Computed values

crystal  symmetry  system  method  remark  ¹⁷O HFC principal value A_ii (lowest in magnitude) [MHz]  ¹⁷O A-tensor eigenvalue of intermediate magnitude [MHz]  oxygen-17 hyperfine interaction tensor eigenvalue farthest from zero [MHz]  core-polarization contribution to the ¹⁷O isotropic hyperfine coupling constant [MHz]
monoclinic HfO2  P21/c  Y on Hf's site, charge 0, spin 1/2, about C1 symmetry, nucleus: O with 3 Hf at 2.05 to 2.16 Å, 2.62 Å from the atom with the most spin  HSE06 hybrid DFT  a lower, rearranged state exists  -0.16  -0.31  -44.1  12.3
ZnO  -  F_{O}–V_{Zn} pair, charge 0, spin 1/2, about C1 symmetry, nucleus: O with 4 Zn at 1.96 to 1.99 Å, 3.02 Å from the atom with the most spin  HSE06 hybrid DFT  -  1.85  1.93  -14.4  4.49
alpha-quartz SiO2  P3221  P on Si's site next to a vacancy of O, charge 0, spin 1/2, about C1 symmetry, nucleus: O with 1 Si at 1.62 Å and 1 P at 1.64 Å, 4.11 Å from the atom with the most spin  HSE06 hybrid DFT  -  -74.5  -76.1  -122  11.0
alpha-Al₂O₃  R-3c, #167  C_{O}–N_{O} pair, charge +2, spin 1/2, about C1 symmetry, nucleus: O with 1 C at 1.49 Å and 3 Al at 1.87 to 2.09 Å, 1.49 Å from the atom with the most spin  HSE06 hybrid DFT  -  2.08  3.58  -26.9  6.46